Simulation summary

Task: estimate the DFT-HSE06 result for ordered Rb0.5Na2.5As (space group P3m1, No. 156).
Answer: onset of strong absorption (10 per μm) 1.910 eV, reflectance at 589 nm 27.53 %, refractive index at 589 nm 3.055, extinction coefficient at 589 nm 0.647, refractive index at 193 nm 0.795 and extinction coefficient at 193 nm 1.524

Q: What does DFT-r2SCAN give for SrPbTi6O14 (space group Pm)?
A: The onset of strong absorption (10 per μm) is 3.567 eV, the reflectance at 589 nm is 18.50 %, the refractive index at 589 nm is 2.509, the extinction coefficient at 589 nm is 0.000, the refractive index at 193 nm is 2.204 and the extinction coefficient at 193 nm is 1.113.